First-principles data

wurtzite AlN, As(N), charge +2, spin 1, about Cs symmetry, nucleus: Al with 3 N at 1.83 to 1.85 Å and 1 As at 2.37 Å, 2.37 Å from the atom with the most spin, mean of 2 alike / r2SCAN on HSE06 geometries (remark: the isotropic part lacks core polarization) / ²⁷Al isotropic hyperfine coupling constant: -6.59 MHz / ²⁷Al dipolar hyperfine coupling b (A∥ = a_iso + 2b): 4.73 MHz
EtOH adsorbed on fluorinated monoclinic HfO2(001), with 7.6 bridging F per nm², intact molecule, surface coverage 0.95 nm^-2 / RPA@PBEsol//r2SCAN+rVV10 (remark: not checked against measurements; one of several forms of this termination; the surface is metastable, as it has a lower form) / E_slab+ads − E_slab − E_ads,free: -1.45 eV
amorphous GaZnO_x (Ga/Zn = 1/5), Zn atom (bonded to 4 O at 1.90 to 2.02 Å), quenched sample no. 2, free of defects / r2SCAN meta-GGA (remark: such values missed their lab check; a learned potential made the glass) / C_Q(⁶⁷Zn): -13.2 MHz / quadrupolar asymmetry parameter ηQ: 0.72
alpha-Ga2O3 in R-3c, Sn on Ga's site, charge +1, no free-carrier scattering, 1e20 defects/cm³, 300 K, relaxation-time approximation / r2SCAN + T-matrix and Boltzmann transport (remark: this method missed its lab check on dopants that give free carriers; the defect's scattering is probably a little low) / cut-off frequency below which phonon modes account for 50% of the lattice heat conduction: 2.6 THz / cutoff phonon mean free path for 50% accumulation of κ_lat: 68 nm
fcc Ir(111)/Cl/fcc Ir(111) junction with 6.9 Cl atoms per nm², aligned leads with parallel close-packed rows, layers given bottom to top / r2SCAN meta-GGA (remark: this method missed its lab check; an idealized interface) / work of separation at the weakest cut: 1.52 J/m2
alpha-quartz SiO2 in P3221, C on Si's site next to interstitial O, charge +1, spin 1/2, about C1 symmetry / PBEsol on HSE06 geometries / sum of C atomic spin populations: 0.00 electrons / sum of O atomic spin populations: 0.99 electrons / sum of Si atomic spin populations: 0.01 electrons
NH₃ on a clean Ge(111) slab with a (2×2) adatom–rest-atom structure, intact molecule, surface coverage 0.60 nm^-2 / rev-vdW-DF2//r2SCAN+rVV10 (remark: the same calculation in r2SCAN+rVV10 missed its lab check; a bond of the surface opens) / E_slab+ads − E_slab − E_ads,free: -0.48 eV
PdBiTe in P2₁3, after r2SCAN structural relaxation / r2SCAN + SOC (remark: without dispersion, so weakly bound layers or chains may lie too far apart) / ρ₀λ product (constant mean free path approximation): 22.6 ×10⁻¹⁶ Ω m²
non-crystalline Si₂N₂O, reaction Si-O + H2O → Si-OH + H-O of one molecule with one Si-O bond, at the TS geometry for scission of a representative 1.64 Å bond in a 128° Si–O–Si linkage, attacked Si attached to 1 O and 3 N, leaving-group O to 2 Si / r2SCAN+rVV10 (remark: a learned potential made the glass; the attacked bond doesn't fully break) / imaginary wavenumber ν̃‡ with the spectator glass atoms fixed: 284 cm^-1 / distance between the attacked Si and the leaving O: 1.85 Å / r(Si_attacked–O_molecule): 1.83 Å / r(O_mol···H_transferred): 1.44 Å / distance of the transferred hydrogen atom from the leaving oxygen atom: 1.04 Å
low-density amorphous InGaZnO₄ (5.24 g/cm³), Ga atom (bonded to 5 O; 3.64 Å from the defect) at interstitial H (charge -1; as H on metal; nearest metals Ga at 1.5 Å, Zn at 2.7 Å, Ga at 2.8 Å, Ga at 3.0 Å and In at 3.0 Å) / HSE06 on r2SCAN geometries (remark: such values missed their lab check; a learned potential made the glass; usually not the lowest form at this charge) / C_Q(⁷¹Ga): -23.9 MHz
adsorbate-free Rh(111), F atom (bonded to 2 Rh of the surface) of reacted NF3 (split into N (on Rh) and 3 × F (on Rh)), coverage 1.01 × 10¹⁴ cm⁻² / r2SCAN on r2SCAN+rVV10 geometries (remark: other products may be lower) / ground-state q_Bader(F): -0.61 e / Bader charge on F in the core-hole state, including the charge of the hole: -0.03 e / increase in the adsorbate's Bader electron population with the core hole (an overestimate of the charge transfer): 0.47
amorphous In-Ga-Zn-O (In:Ga:Zn = 1:2:1), Ga atom (neighbours O at 1.85, 1.85 and 1.86 Å; nearest metal Zn at 3.06 Å; 1.83 Å from the defect) with the most spin in its sphere at an O vacancy (charge +1; the missing O was bonded to 1 In, 2 Ga and 1 Zn; nearest metals Ga at 1.8 Å, In at 2.4 Å, Ga at 2.4 Å, Zn at 2.4 Å and Ga at 3.5 Å) / r2SCAN meta-GGA (remark: a learned potential made the glass; this form is never the stable one in HSE06) / atomic s spin population ρs in the PAW sphere: 0.107 electrons / atomic p spin population (PAW sphere): 0.109 electrons / on-site d spin population (PAW sphere): 0.006 electrons
α-Co, Mo(Co) / RPBE (remark: this method missed its lab check) / defect relaxation volume: 3.6 Å³ / biaxial strain coefficient of the formation energy, (001) plane, tensile strain positive: -79 meV/% / strain derivative of the defect formation energy under uniaxial tension along [100]: -22 meV/%
diamond cubic Si, B(Si)–Siᵢ pair, charge 0, spin 1/2, about Cs symmetry, nucleus: Si with 4 Si at 2.33 to 2.36 Å, 3.25 Å from the atom with the most spin / HSE06 hybrid DFT (remark: this charge is never the stable one; the isotropic part lacks core polarization) / ²⁹Si principal hyperfine coupling constant (smallest in magnitude): -59.7 MHz / ²⁹Si principal hyperfine coupling constant (intermediate in magnitude): -60.6 MHz / largest-magnitude principal component of A(²⁹Si): -113 MHz
otherwise clean (112̄0)-oriented GaN surface, reaction NH2* → NH* + H* (decomposition of an adsorbed fragment; the group's H moves to a surface N atom that is three or more bonds from its site, and its N atom bonds to a surface Ga atom that is two bonds from its site) at two bonded surface atoms (Ga-NH2 and N-H), slab model with a 1.14 nm² lateral cell / HSE06-D3(BJ)//r2SCAN+rVV10 (remark: r2SCAN+rVV10 missed its lab check on barriers) / E_act: 1.80 eV / energy barrier of the reverse step: 0.09 eV
corundum (Al₂O₃), vacancy on the O sublattice, charge state +2, free-carrier scattering neglected, defect concentration 1 × 10²⁰ cm⁻³, directionally averaged / HSE06 (partly with r2SCAN force constants) + T-matrix and Boltzmann transport (remark: the same calculation in r2SCAN missed its lab check on dopants that give free carriers; the defect's scattering is probably a little low; a lower structure may have been missed; this charge state may not be the stable one) / 200 K lattice thermal conductivity: 53.3 W/m·K / 400 K lattice thermal conductivity: 22.5 W/m·K / 600 K lattice thermal conductivity: 15.0 W/m·K